Calculated properties

Crystal; Symmetry; Case; Theory; Remark; Result
cubic In₂O₃; -; Mn_In center, site In (C2), q = +2, 2 unpaired spins; HSE06; -; "distance from Mn to O (the 2 nearest O) 1.87 Å; stretching force constant between Mn and O (the 2 nearest O) 4.8 eV/Å²; distance from Mn to O (the 3rd to 4th nearest O) 1.89 Å; stretching force constant between Mn and O (the 3rd to 4th nearest O) 3.2 eV/Å²; distance from Mn to O (the 5th to 6th nearest O) 2.04 Å; stretching force constant between Mn and O (the 5th to 6th nearest O) 2.2 eV/Å²"
beta-Ga₂O₃; C2/m, no. 12; Mn_Ga center, octahedral Ga site, neutral charge state with 4 unpaired electrons; HSE06; -; "distance from Mn to O (the 5th nearest O) 2.08 Å; stretching force constant between Mn and O (the 5th nearest O) 3.6 eV/Å²; distance from Mn to O (the 6th nearest O) 2.22 Å; stretching force constant between Mn and O (the 6th nearest O) 0.9 eV/Å²"
rhombohedral ZnInGaO₄; R3m, no. 160; Mn_In center, ordered structure, charge state +1, 3 unpaired electrons; PBEsol; its small supercell probably lowers the symmetry; "distance from Mn to O (the 2 nearest O) 1.95 Å; stretching force constant between Mn and O (the 2 nearest O) 3.4 eV/Å²; distance from Mn to O (the 3rd to 5th nearest O) 1.96 Å; stretching force constant between Mn and O (the 3rd to 5th nearest O) 3.0 eV/Å²; distance from Mn to O (the 6th nearest O) 1.98 Å; stretching force constant between Mn and O (the 6th nearest O) 2.4 eV/Å²"